Calculated properties

Crystal & Symmetry & Case & Method & Remark & Result \\
\hline
gaseous Ru(OMe) & - & name: methoxoruthenium & binary-encounter-Bethe (BEB) theory on Hartree-Fock orbitals with an ωB97M-V threshold & not checked against measurements & total electron-impact ionization cross section at 8 eV 0.0768 Å²; total electron-impact ionization cross section at 10 eV 0.553 Å²; total electron-impact ionization cross section at 12 eV 1.32 Å² \\
AlNi & Pm-3m & potassium diffusing by the vacancy mechanism, occupying the Ni lattice site, associated with a missing Ni atom & optB86b-vdW on r2SCAN geometries & not checked against measurements; may not be converged with the cell's size & solute-vacancy binding energy (positive if they attract) 0.25 eV \\
β-Si$_3$N$_4$(0001) with 6.0 NH$_2$/nm² and 6.0 NH/nm² & - & band of the free N-H stretch of hydrogen-bonded NH2 bonded to Hf and Si (one mode per cell) at the reacting site after the step N-HfCl2(NH2)* + NH3 → N-HfCl(NH2)2* + HCl (earlier: HfCl4 binds at N-H and loses Cl as HCl, then NH3 replaces the grafted group's Cl with NH2, releasing HCl), cell area 1.5 nm² & r2SCAN+rVV10 & such values missed their lab check in r2SCAN+rVV10; the product may have lower forms & harmonic wavenumber 3461 cm-1; harmonic wavenumber with D in place of H 2531 cm-1 \\
the reaction Hf(HN(CH3)2)(N(CH3)2)(NH2)* → Hf(N(CH3)2)(NH2)* + HN(CH3)2* on Hf/N-terminated HfN(100) & - & - & optB88-vdW//rev-vdW-DF2 & this method puts whole depositions too far uphill & reaction energy (each species adsorbed separately) -0.15 eV \\
Ni$_3$Si & Pm-3m & substitutional scandium impurity at the silicon site (ScSi) & DFT (r2SCAN) & not checked against measurements & solution energy (against bulk Sc and bulk Si) 0.67 eV \\
non-crystalline Ga-Zn oxide of metal composition Ga:Zn = 1:2 & - & Zn atom (bonded to 4 O; 3.00 Å from the defect) at an O vacancy holding two H (charge 0; as two H on metals; the missing O was bonded to 2 Ga and 1 Zn; nearest metals Zn at 1.7 Å, Ga at 2.3 Å, Ga at 2.3 Å, Zn at 3.4 Å and Ga at 3.4 Å) & DFT (r2SCAN) & not checked against measurements; a learned potential made the glass; with the core hole its sign may differ & initial-state Zn 1s binding-energy shift (relative to its element's mean in the defect-free film) -0.11 eV; initial-state Zn 1s binding-energy shift (relative to the same atom without the defect) 0.02 eV \\
alpha-Al$_2$O$_3$ & R-3c & phosphorus in an interstitial position ($\mathrm{P_{i}}$) & hybrid DFT (HSE06) & the guest may have taken a host atom's site & distance from the P atom to its nearest neighbour, Al (charge -3) 2.09 Å \\
CH$_3$CH(CH$_3$)C(CH$_3$)CH$_3$ on the Al/Ru-terminated (110) surface of RuAl & - & - & RPBE//rev-vdW-DF2 & the same calculation in rev-vdW-DF2 missed its lab check; some starts fell apart, so it may be short-lived & formation energy (against CH4(g) and H2(g)) 5.60 eV \\
rutile SnO$_2$ & P4$_2$/mnm & substitutional iron impurity at the tin site (FeSn), charge-state-specific ground-state geometry & DD-r2SCAN & not checked against measurements & relaxation volume (charge +1, Fermi level at the valence band top) -9.2 Å³; relaxation volume (charge +1, Fermi level at the conduction band bottom) -0.6 Å³ \\
CH$_2$CCH$_2$O(a) → CHCCH$_2$O(a) + H(a) on the Co(0001) facet & - & - & rev-vdW-DF2 & - & C-H distance in the transition state (breaking bond) 1.36 Å; magnitude of the transition state's imaginary frequency (rigid slab) 533 cm-1; net Bader charge on the adsorbate in the transition state -1.22 e; zero-point correction to the forward barrier -0.13 eV \\
Ti(CH$_3$CH(CH$_3$)O)4/SiH$_2$I$_2$ thermal ALD of TiSi$_2$ on Si/Ti-terminated C54-TiSi$_2$(131) (a < b < c setting) & - & doses: 10 Pa for 2 s then 100 Pa for 10 s, with 5 s purges & a mean-field microkinetic model on rev-vdW-DF2 (worse than guessing on published processes) & this model missed its lab check; growth from the precursor alone may be false; the model has no sink for the precursor's carbon, so any that stays limits growth; saturation is unsure, as dense layers rebuild the surface; no growth of TiSi2, with solid SiC favoured; that may be false, as this functional puts deposition too far uphill & net Si growth per cycle (100 °C) 0.00 atoms/nm²; net Ti growth per cycle (100 °C) 0.00 atoms/nm²; net Si growth per cycle (200 °C) 0.00 atoms/nm²; net Ti growth per cycle (200 °C) 0.00 atoms/nm²; net Si growth per cycle (300 °C) 0.00 atoms/nm²; net Ti growth per cycle (300 °C) 0.00 atoms/nm² \\
2H-AlN & - & substitutional gallium impurity at the aluminum site neighboring a nitrogen monovacancy (GaAl–VN), total magnetic moment 1 μB for q = +2 and 0 μB for q = +1 & hybrid DFT (HSE06) & such values missed their lab check & emission width at 0 K (electron capture at charge +2) 0.53 eV \\
pre-reaction complex of the gas-phase oxidative addition W(CO)$_5$ + HF → WHF(CO)$_5$ & - & spin singlet & ωB97X-D3(BJ) & - & F-H distance (bond that the reaction breaks) 0.93 Å; F-H Mayer bond order (bond that the reaction breaks) 0.93; W-F distance (bond that the reaction forms) 2.44 Å; W-F Mayer bond order (bond that the reaction forms) 0.17; W-H distance (bond that the reaction forms) 2.92 Å; W-H Mayer bond order (bond that the reaction forms) 0.00 \\
SiO2 on Si0.75Ge0.25(001) strained to Si & - & O atom (bonded to 2 Si at 1.62 to 1.71 Å with an angle of 167°; 3.8 Å from the defect's centre; 0.1 Å into the amorphous SiO2 from the interface) at a Si vacancy (charge -1; spin moment 1 μB; 3.4 Å into the Si0.75Ge0.25 from the interface) in a stack & hybrid DFT (HSE06) & one small model of the interface; the alloy is an ordered stand-in; atoms move off their sites; a bond of the stack has broken; the defect has rebonded away from its first site & intrinsic-atomic-orbital (IAO) charge of O (ground state) -0.91 e \\
dissociation of Zn(C$_2$H$_5$)$_2$* into Zn(C$_2$H$_5$)* and C$_2$H$_5$* on the Ru(0001) surface precovered with C$_2$H$_5$ at 4.9 nm⁻² & - & surface cell area 1.02 nm² & harmonic transition-state theory on RPBE//rev-vdW-DF2 & an adsorbed state may be short-lived; the layer has a lower arrangement that the search missed; the search may have missed a lower arrangement of the layer; no saddle, as the path falls straight to the products; may be too fast, as any rise to the separated fragments isn't counted; the reactant is unbound in this method, so this means little & log10 of the forward rate constant in s⁻¹ (200 °C) 10.3; log10 of the forward rate constant in s⁻¹ (300 °C) 10.7; log10 of the forward rate constant in s⁻¹ (400 °C) 11.0 \\
As_Si substitution at a Si dangling-bond site with two N and one O neighbours, near the Si$_4$O$_5$N$_2$/Si(001) interface & - & depth in a-Si$_4$O$_5$N$_2$ = 4.1 Å, relative to interface 1 & DFT (r2SCAN) & one site in one model; shallow levels aren't counted & stable charge across the gap of Si 0.00 e \\